* cobalt(II) selenide (CoSe) (#164): r²SCAN+rVV10 heat of formation -0.20 eV per atom; vs experiment: CoSe (P63/mmc): formation enthalpy = -14.6 kcal/mol (298 K)
* Co<sub>2</sub>MnAs<sub>2</sub> (#11): r²SCAN+rVV10 heat of formation -0.16 eV per atom
* PdV<sub>3</sub>Sb<sub>3</sub> (#5): r²SCAN+rVV10 heat of formation -0.21 eV per atom
* ScSbSe<sub>2</sub> (#6): r²SCAN+rVV10 heat of formation -1.23 eV per atom
* Ru<sub>2</sub>FeSc (#225): r²SCAN heat of formation -0.20 eV per atom
* ZrTa2Ge3 (Pbcm): r²SCAN heat of formation -0.49 eV per atom
* CoLa<sub>2</sub>Sb<sub>3</sub> (#2): r²SCAN+rVV10 heat of formation -0.98 eV per atom
* CuGe<sub>12</sub>Si<sub>16</sub>P<sub>3</sub> (#1): r²SCAN heat of formation 0.02 eV per atom
* In2AlN2 (Pmc21): r²SCAN heat of formation -0.65 eV per atom
* TaBa<sub>2</sub>O<sub>5</sub> (#1): r²SCAN heat of formation -2.99 eV per atom
* AlB2-type NbB2 (P6/mmm): r²SCAN heat of formation -0.75 eV per atom; vs experiment: formation enthalpy = -251.2 kJ/mol (298 K)
* Ti2Ga2N (P21/m): r²SCAN heat of formation -0.97 eV per atom